Computed values

Formula	System	Method	Remark	Result
arsenic vacancy with H added, close to the interface between Al2O3 and In-terminated InAs(001)	distance into InAs from interface 1: 2.0 Å (upper cation-terminated (001) face of InAs, Al2O3 overlayer)	hybrid DFT (HSE06)	one site in one model; one charge is only metastable; includes a wider rearrangement of the stack; its depth differs with its charge; this method missed its lab check	defect transition level (+2/+1) above EV of InAs 0.80 eV; defect transition level (0/-1) above EV of InAs 1.21 eV
single As vacancy near where HfO2 meets the In-terminated (001) face of InAs	site 5.0 Å inside InAs from interface 1, where the upper (001) face of InAs, terminated by cations, meets HfO2, with 4 In nearest neighbours	hybrid DFT (HSE06)	one site in one model; one charge is only metastable; this method missed its lab check	defect transition level (+1/-1) above EV of InAs 0.66 eV; trap depth below the InAs conduction band edge, +1/-1 transition -0.42 eV; E(+1/-1) − EV, with EV of amorphous HfO2 3.18 eV; depth of the (+1/-1) defect level below the conduction band edge of amorphous HfO2 2.37 eV; defect transition level (0/-1) above EV of InAs 0.52 eV; trap depth below the InAs conduction band edge, 0/-1 transition -0.27 eV